DFT results

crystal & case & method & remark & result \\
\hline
clean (100)-oriented tungsten surface & one impact of a neutral 15 eV He atom, incident along the normal, on a line that passes 0.19 Å from W 1.5 Å below the top and 0.21 Å from W 4.7 Å below the top, slab at 0 K, depths below the host's highest atom, negative above it & r²SCAN molecular dynamics & one trajectory, not a mean & nearest-neighbor distance of the projectile at t = 14.7 fs 1.14 Å; nearest-neighbor distance of the projectile at t = 18.3 fs 1.77 Å; nearest-neighbor distance of the projectile at t = 23.8 fs 1.98 Å; nearest-neighbor distance of the projectile at t = 26.4 fs 2.30 Å; nearest-neighbor distance of the projectile at t = 28.9 fs 2.75 Å; nearest-neighbor distance of the projectile at t = 33.9 fs 3.82 Å \\
Si$_{0.5}$Ge$_{0.5}$(100)-p(2×2) (clean, buckled dimers) & one impact of a neutral 25 eV Ar atom, target at 0 K, bombarded at normal incidence, line of incidence 0.80 Å from Ge in the surface plane and 1.81 Å from Ge 1.5 Å beneath it, depth zero at the highest host atom, negative on the vacuum side & r²SCAN molecular dynamics & one trajectory, not a mean & nearest-neighbor distance of the projectile at t = 1.2 fs 3.85 Å; nearest-neighbor distance of the projectile at t = 7.1 fs 3.22 Å; nearest-neighbor distance of the projectile at t = 13.1 fs 2.60 Å; nearest-neighbor distance of the projectile at t = 19.2 fs 2.02 Å; nearest-neighbor distance of the projectile at t = 26.2 fs 1.59 Å; nearest-neighbor distance of the projectile at t = 28 fs 1.58 Å \\
clean monoclinic HfO$_2$(-111) surface & one impact of a neutral 5 eV H atom, incident along the normal, aimed at a point 0.1 Å from the highest Hf atom, on a line that passes 1.69 Å from O at the top and 0.10 Å from Hf 0.9 Å below the top, slab at 0 K, depths below the host's highest atom, negative above it & r²SCAN molecular dynamics & one trajectory, not a mean & nearest-neighbor distance of the projectile at t = 12.5 fs 1.79 Å; nearest-neighbor distance of the projectile at t = 14.5 fs 2.10 Å; nearest-neighbor distance of the projectile at t = 16.5 fs 2.53 Å; nearest-neighbor distance of the projectile at t = 18.6 fs 3.03 Å \\
MoS$_2$ (monolayer) & one impact of a neutral 5 eV H atom, incidence: normal, impact parameters: 1.44 Å and 1.89 Å (two first-layer S atoms), slab temperature: 0 K, depth origin: topmost host atom, positive downward & r²SCAN molecular dynamics & one trajectory, not a mean & nearest-neighbor distance of the projectile at t = 0.3 fs 3.02 Å; nearest-neighbor distance of the projectile at t = 2.3 fs 2.49 Å; nearest-neighbor distance of the projectile at t = 4.3 fs 2.00 Å; nearest-neighbor distance of the projectile at t = 6.3 fs 1.62 Å; nearest-neighbor distance of the projectile at t = 8.3 fs 1.39 Å; nearest-neighbor distance of the projectile at t = 10.5 fs 1.44 Å \\
F-Si(100)(2×1) with one Si-F bond on each dimer atom & one impact of a neutral 5 eV H atom, incident along the normal, on a line that passes 1.31 Å from Si 2.5 Å below the top and 0.63 Å from Si 3.9 Å below the top, slab at 0 K, depths below the host's highest atom, negative above it & r²SCAN molecular dynamics & one trajectory, not a mean & nearest-neighbor distance of the projectile at t = 12.5 fs 2.48 Å; nearest-neighbor distance of the projectile at t = 14.4 fs 1.95 Å; nearest-neighbor distance of the projectile at t = 21.9 fs 1.02 Å; nearest-neighbor distance of the projectile at t = 30.6 fs 2.57 Å; nearest-neighbor distance of the projectile at t = 37.3 fs 1.95 Å; nearest-neighbor distance of the projectile at t = 46.4 fs 3.06 Å \\
clean (111)-oriented platinum surface & one impact of a neutral 6.8 eV Xe atom, projectile launched 30° from the normal, aimed to miss one top-layer platinum atom by 1.53 Å and another by 1.72 Å, 0 K substrate, depths taken from the highest host atom, negative above it & r²SCAN molecular dynamics & one trajectory, not a mean & nearest-neighbor distance of the projectile at t = 122.6 fs 2.43 Å; nearest-neighbor distance of the projectile at t = 158.6 fs 2.59 Å; nearest-neighbor distance of the projectile at t = 218.6 fs 3.17 Å; nearest-neighbor distance of the projectile at t = 248.6 fs 3.56 Å; nearest-neighbor distance of the projectile at t = 278.6 fs 4.01 Å; nearest-neighbor distance of the projectile at t = 338.6 fs 4.57 Å \\
rearranged form of amorphous SiO2 with F & one impact of a neutral 15 eV Ar atom, incident along the normal, aimed at a point 0.1 Å from the middle of the widest gap between the top atoms, on a line that passes 1.84 Å from F 0.5 Å below the top and 1.56 Å from O 1.2 Å below the top, slab at 0 K, depths below the host's highest atom, negative above it & r²SCAN molecular dynamics & one trajectory, not a mean; a learned potential made the glass & nearest-neighbor distance of the projectile at t = 1.3 fs 3.26 Å; nearest-neighbor distance of the projectile at t = 8.9 fs 2.75 Å; nearest-neighbor distance of the projectile at t = 16.6 fs 2.33 Å; nearest-neighbor distance of the projectile at t = 24.7 fs 2.12 Å; nearest-neighbor distance of the projectile at t = 33.7 fs 2.11 Å; nearest-neighbor distance of the projectile at t = 43.4 fs 2.52 Å \\
bare Cu(111) & one impact of a neutral 25 eV Ar atom, incident along the normal, on a line that passes 0.71 Å from Cu at the top and 1.90 Å from Cu at the top, slab at 0 K, depths below the host's highest atom, negative above it & r²SCAN molecular dynamics & one trajectory, not a mean & nearest-neighbor distance of the projectile at t = 1.2 fs 3.99 Å; nearest-neighbor distance of the projectile at t = 7.1 fs 3.35 Å; nearest-neighbor distance of the projectile at t = 13 fs 2.72 Å; nearest-neighbor distance of the projectile at t = 19 fs 2.10 Å; nearest-neighbor distance of the projectile at t = 25.4 fs 1.55 Å; nearest-neighbor distance of the projectile at t = 28.6 fs 1.45 Å \\
graphite (0001) & one impact of a neutral 56 eV Ar atom, incidence: normal, impact parameters: 0.70 Å and 0.72 Å (two first-layer C atoms), slab temperature: 0 K, depth origin: topmost host atom, positive downward & r²SCAN molecular dynamics & one trajectory, not a mean & nearest-neighbor distance of the projectile at t = 27.4 fs 1.91 Å; nearest-neighbor distance of the projectile at t = 38.1 fs 2.22 Å; nearest-neighbor distance of the projectile at t = 149.8 fs 2.55 Å; nearest-neighbor distance of the projectile at t = 326.8 fs 2.50 Å; nearest-neighbor distance of the projectile at t = 480.6 fs 3.38 Å; nearest-neighbor distance of the projectile at t = 693.3 fs 4.86 Å \\
rearranged form of amorphous Si3N4 with F and NH & one impact of a neutral 25 eV Ar atom, incident along the normal, aimed at a point 0.1 Å from the highest Si atom, on a line that passes 0.69 Å from F 0.6 Å above the top and 0.10 Å from Si 0.8 Å below the top, slab at 0 K, depths below the host's highest atom, negative above it & r²SCAN molecular dynamics & one trajectory, not a mean; a learned potential made the glass & nearest-neighbor distance of the projectile at t = 64.7 fs 2.37 Å; nearest-neighbor distance of the projectile at t = 102.2 fs 2.64 Å; nearest-neighbor distance of the projectile at t = 118.7 fs 2.68 Å; nearest-neighbor distance of the projectile at t = 135.2 fs 2.91 Å; nearest-neighbor distance of the projectile at t = 167.8 fs 3.64 Å \\